| Compound | System | Theory | Remark | Result |
|---|---|---|---|---|
| nitrided SiO2 on the polar faces of 4H-SiC | Si atom (bonded to 3 O at 1.62 to 1.64 Å and 1 C at 1.96 Å; 1.0 Å from the defect's centre; 1.4 Å into the amorphous SiO2 from the interface at the C face (000-1) of 4H-SiC) at an O vacancy (charge 0; 0.6 Å into the amorphous SiO2 from the interface at the C face (000-1) of 4H-SiC) in a stack | r2SCAN ΔSCF on HSE06 geometries | atoms' shifts narrowly missed their lab check; one small model of the interface; a lower structure may be missing; the frozen core made Si's shifts 12% too large in test molecules; includes this model's interface dipole | core-level Si 2p binding-energy shift (relative to the mean line inside the 4H-SiC without the defect) 2.23 eV |
| SiO2 on Si(001) under 1.5% biaxial tension | Si atom (bonded to 2 O at 1.63 to 1.66 Å and 2 Si at 2.37 to 2.43 Å; 3.8 Å from the defect's centre; 2.1 Å into the Si from the interface) at a Si vacancy (charge 0; 2.1 Å into the Si from the interface) in a stack | HSE06 ΔSCF | atoms' shifts narrowly missed their lab check; one small model of the interface; atoms move off their sites; the frozen core made Si's shifts 12% too large in test molecules | core-level Si 2p binding-energy shift (relative to the mean line inside the Si without the defect) 1.63 eV |